Computed values

Formula & System & Method & Remark & Result \\
\hline
D022 TiAl$_3$ & TiAl3 prototype, Pearson symbol tI8 & RPBE & not checked against measurements & λ$_e$-ph 0.170; λ$_{tr}$ along the a axis 0.188; c-axis transport electron–phonon coupling constant 0.168; logarithmic average phonon frequency ω$_{log}$ 28.7 meV \\
low-density amorphous InGaZnO$_4$ (5.53 g/cm³) & O atom (neighbours Zn at 1.90 Å (which has 4 O), In at 2.09 Å (5 O), In at 2.10 Å (6 O); 2.92 Å from the defect) at an O vacancy (charge +1; the missing O was bonded to 2 In and 1 Zn; nearest metals In at 2.1 Å, In at 2.1 Å, Zn at 2.7 Å, Zn at 3.6 Å and Zn at 3.7 Å) & r²SCAN & a learned potential made the glass; it may ionize in a larger cell; this form is never the stable one in HSE06 & spin-up minus spin-down s-electron count in the atomic PAW sphere 0.007 electrons; p contribution to the atom's net spin in its projector augmented-wave (PAW) sphere 0.033 electrons \\
clean Si(001)-2x1, one subsurface C just under the site & reaction Si2H6(g) → Si2H5* + H* (dissociative adsorption) at the two atoms of one dimer (bare Si and bare Si), 2.36 nm² slab cell & r²SCAN+rVV10 & - & change in activation energy on including ZPE, with the adsorbed state as the initial state 0.02 eV; zero-point vibrational contribution to the energy of the activated complex, relative to the separated reactants 0.02 eV; ΔZPE_ads before reaction 0.00 eV; ZPE(product) − ZPE(separated reactants) 0.05 eV \\
isolated neutral Zn–Pd atom pair & in the lowest electronic state located & scalar-relativistic r²SCAN & - & energy of the highest occupied orbital at an internuclear distance of 0.7 Å -4.97 eV; energy of the highest occupied orbital at an internuclear distance of 0.8 Å -4.93 eV; energy of the highest occupied orbital at an internuclear distance of 0.9 Å -4.73 eV; energy of the highest occupied orbital at an internuclear distance of 1 Å -4.55 eV; energy of the highest occupied orbital at an internuclear distance of 1.1 Å -4.35 eV; energy of the highest occupied orbital at an internuclear distance of 1.2 Å -4.03 eV \\
gaseous HfCl3(dmp) & name: trichloro(3-dimethylaminopropyl)hafnium & binary-encounter-Bethe (BEB) theory on Hartree-Fock orbitals with an ωB97M-V threshold & not checked against measurements; Hartree-Fock's electronic state may differ from DFT's & total EI cross section (70 eV) 27.2 Å²; total EI cross section (100 eV) 26.5 Å²; total EI cross section (200 eV) 21.0 Å²; total EI cross section (500 eV) 12.3 Å²; total EI cross section (1000 eV) 7.42 Å² \\
Si dangling bond back-bonded to three C atoms near the interface of SiO$_2$ on the polar faces of 4H-SiC (model 2) & 0.8 Å deep in 4H-SiC, interface 1, Si-face (0001) 4H-SiC/SiO$_2$ & HISS & one site in one model; the same calculation in HSE06 failed its lab check & Fermi level above the 4H-SiC VBM at which charge states +1 and 0 have equal formation energy 2.07 eV; Fermi level above the 4H-SiC VBM at which charge states 0 and -1 have equal formation energy 3.43 eV \\
Sr$_3$Ti$_2$O$_7$ member of the Ruddlesden-Popper homologous series & (001) film clamped to the lattice of SrRuO3, space group I4/mmm, the ideal Ruddlesden-Popper cell's axes a ≤ b, single domain at 0 K and fixed strain & r²SCAN+rVV10 with PBEsol's Born charges and ε∞ & this method missed its lab check & through-thickness large-signal dielectric constant κ for a ±1 MV/cm field swing 26.8; out-of-plane induced polarization at 1 MV/cm 2.29 μC/cm²; electrostatic energy density stored at 1 MV/cm along the film normal 1.14 J/cm³ \\
gas-phase bond fission of SiHCl$_3$ yielding SiCl$_3$ + H & - & r²SCAN-D4//ωB97X-D3(BJ) & not checked against measurements & BDE(0 K) 3.68 eV \\
pristine rhodium (111) substrate & intact adsorbed ZrCp(NMe2)3, coverage 1.01 × 10¹⁴ cm⁻² & r²SCAN on r²SCAN+rVV10 geometries & - & adsorbate-modified work function 3.27 eV \\
clean Si(100)-p(2×2) with buckled dimers & surface Si atom (bonded to 3 Si, and to C of the adsorbate; 0.3 Å below the adsorbate-free surface's top heavy atom; one of 4 alike) beside intact adsorbed thiophene, coverage 0.85 × 10¹⁴ cm⁻² & r²SCAN ΔSCF on r²SCAN+rVV10 geometries & its lab check passed, but had no case like this & Si 2p3/2 core ionization energy (relative to the vacuum level of the surface with no adsorbate, calibrated using one experimental peak) 104.25 eV; ΔBE(Si 2p3/2) vs. the substrate peak 0.00 eV; Si 2p3/2 initial-state shift vs. the substrate line -0.12 eV; final-state (screening) contribution to the Si 2p3/2 binding energy shift from the substrate line 0.12 eV \\
clean (111) surface of copper & reaction [C4H9S]* + HfCp(NMe2)3 → NMe2* + [C4H9S]Hf(C5H5)(NMe2)2 (HfCp(NMe2)3 = (cyclopentadienyl)tris(dimethylamido)hafnium) at a full inhibitor layer of butanethiol (bound by BuSH → C4H9S* + ½ H2; 6.1 per nm²), 1.48 nm² supercell, gas pressure 10 Pa & transition-state theory on r²SCAN+rVV10 & not checked against measurements; a structure isn't fully relaxed; a surface atom is drawn up, over an unknown barrier; an inhibitor lifts off the surface, over an unknown barrier; from a constrained structure, not a true saddle; the final products' energy is unknown; with estimated vibrations & log10 of the net turnover frequency in s⁻¹ at 150 °C, neglecting competing reactions -41.4; log10 of the net turnover frequency in s⁻¹ at 250 °C, neglecting competing reactions -34.0; log10 of the net turnover frequency in s⁻¹ at 350 °C, neglecting competing reactions -28.9 \\
alpha-cristobalite SiO$_2$ (101) surface carrying 4.9 × 10¹⁴ single silanols/cm² & band of the bend of OH bonded to Si (the 2nd highest in wavenumber of 3 such; one mode per cell) at the reacting site after the step O-SiH2I* + H2O → O-SiH2(OH)* + HI (earlier: SiH2I2 binds at O-H and loses I as HI), lateral cell size 1.6 nm² & PBEsol & such values missed their lab check in r2SCAN+rVV10; the product may have lower forms & harmonic normal-mode frequency 1050 cm^-1 \\